Computed values

According to RPBE, copper (#225) (tensile axis ∥ [211], all other σ<sub>ij</sub> = 0) (remark: the same calculation in r2SCAN missed its lab check; in r2SCAN an instability sets in before the peak) has a tensile σ<sub>ideal</sub> (first true-stress peak) of 11.8 GPa.
According to RPBE, an ordered alloy formed by replacing 1 out of every 16 Ru atoms with As in ruthenium metal (#194) (cell formula Ru<sub>15</sub>As, SG P-6m2, charge 0, tensile axis [0001], other σ<sub>ij</sub> = 0) (remark: not checked against measurements; earlier instabilities weren't tested; the pure host has one before its peak) has a tensile σ<sub>ideal</sub> (first true-stress peak) of 29.9 GPa, an engineering strain at the peak of the tensile stress–strain curve of 11.2 % and a Δσ<sub>ideal</sub>/σ<sub>ideal</sub>(pure host) of -25.0 %.